Calculated properties

transition-state theory on rev-vdW-DF2//r2SCAN+rVV10 predicts that the reaction [C2H5O]* + MoCl5 → Cl* + [C2H5O]MoCl4 at a full inhibitor layer of ethanol (bound by EtOH + OH* → C2H5O* + H2O; 3.4 per nm²), less one molecule per cell, on OH-terminated a-MoO<sub>3</sub> (4.1 OH/nm²) as a model for molybdenum native oxide (supercell area 1.46 nm², p<sub>gas</sub> = 10 Pa) (remark: not checked against measurements; in the adsorbed product the ligand only bridges to the surface; one patch of a glass that a learned potential made; with estimated vibrations) has a log10 of the net rate per site in s⁻¹, ignoring competing reactions (250 °C) of 2.7, a log10 of the net rate per site in s⁻¹, ignoring competing reactions (400 °C) of 1.8 and a log10 of the net rate per site in s⁻¹, ignoring competing reactions (550 °C) of 1.2. LAK ΔSCF on r2SCAN geometries gives an O atom (neighbours Ga at 1.89 Å (which has 4 O), Ga at 1.93 Å (5 O), Zn at 2.15 Å (4 O), Zn at 2.22 Å (4 O); 2.39 Å from the defect) at interstitial H (charge -1; as H on metal; nearest metals Ga at 1.6 Å, Zn at 2.1 Å, Ga at 2.7 Å, Ga at 3.1 Å and Ga at 3.2 Å) in amorphous In-Ga-Zn-O (In:Ga:Zn = 1:2:1) (remark: not checked against measurements; a learned potential made the glass; usually not the lowest form at this charge; includes a lasting rearrangement of the glass; without the cell's charged background, about 0.2 eV higher per unit of positive charge) a core-level O 1s binding-energy shift (relative to its element's mean in the defect-free film) of 0.28 eV. PBEsol gives SrTiO<sub>3</sub> with the perovskite structure ((111)-oriented film under -0.5% biaxial strain, space group P1) (remark: not checked against measurements; its symmetry isn't settled) a lowest zone-center optical phonon (20-atom cell, no LO-TO splitting) of 28 cm-1 and a highest zone-center optical phonon (20-atom cell, no LO-TO splitting) of 826 cm-1. LAK predicts that ScAg<sub>2</sub> (I4/mmm, no. 139) (geometry optimized at the r²SCAN level) has a ballistic conductance per area (across the (001) plane) of 0.414 ×10¹⁵ S/m², a ballistic conductance per area (across the (100) plane) of 0.434 ×10¹⁵ S/m², a ballistic conductance per area (across the (110) plane) of 0.480 ×10¹⁵ S/m², a ballistic conductance per area (across the (101) plane) of 0.449 ×10¹⁵ S/m² and a ballistic conductance per area (across the (111) plane) of 0.471 ×10¹⁵ S/m². transition-state theory on RPBE//r2SCAN+rVV10 predicts that the etch step (*O)SiF3 + *Si-F → *O-*Si + SiF4(g) (SiF4 leaving, with a neighbour's F; once the site has reacted with 2 HF) on (101) surface of α-cristobalite SiO<sub>2</sub> with 4.9 F/nm² (1.63 nm² surface cell) (remark: r2SCAN+rVV10 missed its lab check on barriers; a lower path may exist) has a log10 of the rate constant of crossing the barrier in s⁻¹ (25 °C) of -41.6, a log10 of the rate constant of crossing the barrier in s⁻¹ (250 °C) of -18.6 and a log10 of the rate constant of crossing the barrier in s⁻¹ (600 °C) of -6.4. rev-vdW-DF2 predicts that silicon replacing one host atom in the outermost plane of the aluminum (111) surface (remark: this method missed its lab check on pure metals) has a substitution energy (Si taken from solid Si, Al returned to solid Al) of 0.39 eV and a segregation energy (from the like site 4.7 Å deep, negative if this site is favored) of -0.07 eV. LAK predicts that CaNiIn<sub>2</sub> (Cmcm, no. 63) (relaxed using the r2SCAN functional, a the shortest axis and b the longest) has a ballistic conductance per area (across the (111) plane) of 0.530 ×10¹⁵ S/m². HSE06 on r2SCAN geometries predicts that an O atom (bonded to 2 In and 2 Zn; 3.85 Å from the defect) at interstitial H (charge -1; as a hydroxyl; nearest metals Ga at 2.3 Å, In at 2.4 Å, In at 2.6 Å, Zn at 2.7 Å and In at 2.7 Å) in amorphous In-Ga-Zn oxide (In:Ga:Zn = 4:1:1) (remark: such values missed their lab check; a learned potential made the glass; metals trap two of the electrons, and in HSE06 such forms are almost never as stable as charge +1) has a quadrupole coupling C_Q of ¹⁷O of 1.94 MHz. PBEsol predicts that antipolar orthorhombic (Pbca) ZrO2 with La on 6.25% of the cation sites, Al on 6.25% of the cation sites and compensating vacancies on 3.12% of the O sites (stress-free, one quasi-random Zr28La2Al2O62 cell) (remark: not checked against measurements; the polar phase is strongly distorted) has an energy relative to the polar Pca21 phase of -5.5 meV per formula unit. HSE06 predicts that F_O in a stack of (010)-oriented m-HfO<sub>2</sub> between (001)-oriented TiN electrodes (within the monoclinic HfO<sub>2</sub> layer, d = 7.3 Å from the electrode's outermost plane, interface 1, 3 Hf neighbours, 9.4×10¹³ cm^-2) (remark: one site in one model; not checked against measurements) has a formation energy at the electrode's Fermi level (against F2 molecules and O2 molecules) of 0.66 eV. PBEsol gives a substitutional N dopant in diamond-cubic Ge (Fd-3m, no. 227) (at the measured lattice, charge 0, Td symmetry, local vibrational mode: the only one, 3-fold degenerate) (remark: the cell may be too small; may depend on the cell's size and k-points) a harmonic wavenumber of 363 cm-1. PBE0-D3(BJ)//ωB97X-D3(BJ) predicts that the gas-phase reaction HfCpCl3 + cyclo[OSiH2OSiH2OSiH2OSiH2] → Hf(OSiH2OSiH2OSiH2OSiH2(cyclo[CHCHCHCHCH]))Cl3 (second reactant: a molecular model of a siloxane ring of four Si; surface modeled: silica) (remark: not checked against measurements; the new group bends back onto the metal, which a surface may not allow) has a reaction enthalpy at 298 K of 51.5 kJ/mol. HSE06 (relaxed in HSE06) + transition-state theory with r2SCAN prefactors predicts that H interstitial defect in amorphous InGaZnO<sub>4</sub> (sample #3, 168 atoms) (remark: a learned potential made the glass; the activation energy is too high, to judge by measurements) has a log10 of the defect's diffusivity in cm²/s (charge +1, at 100 °C) of -22.4, a log10 of the defect's diffusivity in cm²/s (charge +1, at 200 °C) of -17.9, a log10 of the defect's diffusivity in cm²/s (charge +1, at 300 °C) of -15.0 and a log10 of the defect's diffusivity in cm²/s (charge +1, at 400 °C) of -13.0. ωB97M-V/SMD//B3LYP-D4 predicts that the transition state in the aqueous oxidation of the Ge-Sn bond of GeH3-SnH3 (a cluster model of GeSn) by peracetic acid (3 further explicit waters, etchant at 1 mol/L, one-step oxidation; at this point: Ge-O forms, Sn-O forms, Ge-Sn breaks and O-O breaks) (remark: probably too high, as this functional overestimates saddles with a long O-O bond) has a Ge-Sn Wiberg bond order (bond to the leaving group) of 0.69, an intrinsic atomic orbital charge on the central Ge of 0.26 e, an intrinsic atomic orbital charge on the leaving Sn of 0.67 e and a Ge-O Wiberg bond order (forming bond) of 0.23. scalar-relativistic PBE0 predicts that a pair of neutral Mn and Sr atoms in vacuum (spin-polarized (unrestricted), lowest state found) (remark: unlike r2SCAN's) has a net number of unpaired spins (1.5 Å apart) of 3 and a net number of unpaired spins (2.4 Å apart) of 5. r2SCAN+rVV10 gives TiO<sub>2</sub> with a rutile-type crystal structure ((100) film strained 50% of the way to the lattice of RhO2, space group Pnn2, the ideal rutile cell's axes) (remark: not checked against measurements) a lattice constant a of 4.567 Å, a lattice constant b of 4.528 Å, a lattice constant c of 3.018 Å and a volume per formula unit of 31.20 Å³. scalar-relativistic LDA predicts that a pair of neutral Tc and Pb atoms in vacuum (lowest state found, head-on (180° c.m. scattering), c.m. energies) (remark: not checked against measurements) has a distance of closest approach (at 300 eV) of 0.992 Å, a distance of closest approach (at 1000 eV) of 0.746 Å and a distance of closest approach (at 3000 eV) of 0.547 Å. r2SCAN ΔSCF on r2SCAN+rVV10 geometries predicts that a C atom (in C14H17Ru; bonded to H, 2 C and Ru, and to Ru of the surface; one of 2 alike) of the adsorbed product of the step Ru(EtCp)2 → C14H17Ru* + H* (Ru(EtCp)2 dissociates at a C-H bond of an ethyl's CH3) on adsorbate-free Ru(0001) (0.99 nm⁻² coverage) (remark: not checked against measurements; the product may have lower forms) has a core-level C 1s binding-energy shift (relative to C bonded to H, 2 C and Ru in gaseous Ru(EtCp)2, 1.43, 1.43 and 2.18 Å from its heavy neighbours, after adding the adsorbate-free surface's work function) of 0.39 eV, an initial-state part of the C 1s shift (relative to C bonded to H, 2 C and Ru in gaseous Ru(EtCp)2, 1.43, 1.43 and 2.18 Å from its heavy neighbours, after adding the adsorbate-free surface's work function) of 2.50 eV and a final-state (screening) part of the C 1s shift (relative to C bonded to H, 2 C and Ru in gaseous Ru(EtCp)2, 1.43, 1.43 and 2.18 Å from its heavy neighbours, after adding the adsorbate-free surface's work function) of -2.11 eV. transition-state theory on ωB97M(2)//PBE0-D3(BJ) gives the gas-phase reaction ZnCl(StBu) → ZnCl(SH) + Me2C=CH2 (remark: not checked against measurements) a log10 of the high-pressure rate constant in s⁻¹ (200 °C) of -11.1, a log10 of the high-pressure rate constant in s⁻¹ (300 °C) of -6.6 and a log10 of the high-pressure rate constant in s⁻¹ (400 °C) of -3.4. B2GP-PLYP-D3(BJ)//ωB97X-D3(BJ) gives the gas-phase dissociative electron attachment e⁻ + MgCl(OtBu) → MgCl + OtBu⁻ (remark: not checked against measurements) a thermochemical threshold energy at 0 K of 2.33 eV. r2SCAN on r2SCAN+rVV10 geometries gives a surface Mo atom (bonded to O, H and 10 Mo; 1.2 Å below the adsorbate-free surface's top heavy atom; one of 2 alike) beside the adsorbed product of the step H2 → H* + H* (H2 dissociates at a bond to H) on Mo(110)-(2×1) with 0.5 ML of O in threefold hollow sites (0.89 nm⁻² coverage) (remark: the product may have lower forms) a Bader charge of Mo (ground state) of 0.47 e and a Bader charge of Mo (with the core hole, counting its charge) of 0.02 e. r2SCAN+rVV10 gives Zr-doped antipolar orthorhombic HfO<sub>2</sub> (Pbca, 25% cation substitution, dopants filling neighboring cation planes one after another, planes normal to the polar-phase b axis) (Hf<sub>24</sub>Zr<sub>8</sub>O<sub>64</sub> cell at its equilibrium lattice parameters) a calculated band gap (counting any defect levels) of 4.7 eV. r2SCAN-D4//ωB97X-D3(BJ) predicts that the gas-phase dissociative electron attachment e⁻ + RhCp(NMe3) → Rh(NMe3)⁻ + Cp (remark: not checked against measurements) has a thermochemical threshold energy at 0 K of 3.21 eV. ωB97M-V//PBE0-D3(BJ) predicts that the gas-phase reaction SeH(NHMe) → Se + MeNH2 (remark: not checked against measurements; the products need a change of spin) has an activation enthalpy at 298 K (one step) of 149.3 kJ/mol, a Gibbs energy of activation at 298 K and 1 bar (one step) of 150 kJ/mol, a Gibbs energy of activation at 500 K and 1 bar (one step) of 151 kJ/mol and a Gibbs energy of activation at 700 K and 1 bar (one step) of 152 kJ/mol.